Simulation summary

Li2FeF4 (space group C2/m)
functional: r2SCAN+U
remark: the magnetic order is undecided
net magnetization: 0.57 μB/atom